According to r2SCAN, Cs5KAsI3 [P2_1/m] has a formation enthalpy of -1.18 eV/atom.
According to r2SCAN, SrNiC [P-1] has a formation enthalpy of -0.15 eV/atom.
According to r2SCAN, NaTcO(AsO4) [Pnma] has a formation enthalpy of -1.62 eV/atom.
At the r2SCAN+U+rVV10 level, CoMoF7 [P1] shows a formation enthalpy of -2.52 eV/atom.
According to r2SCAN+U, CuBe4O5 [P4_2/mmc] has a formation enthalpy of -2.58 eV/atom.
According to r2SCAN, SrCrO2 [Cmcm] has a formation enthalpy of -2.49 eV/atom.
At the r2SCAN level, Ta11Au2C9 [R3m] shows a formation enthalpy of -0.64 eV/atom.
At the r2SCAN level, LaO2 [C2/m] shows a formation enthalpy of -3.05 eV/atom.